{"compound": "Ta_Ir substitutional defect in amorphous Ir45Ta55", "system": "average over sites", "method": "r2SCAN", "remark": "not checked against measurements; a learned potential made the glass; only 1 site gave a value; sites were chosen for an easy hop of the host's atom", "binding energy to a neighbouring Ir vacancy (positive if they attract) [eV]": -0.21}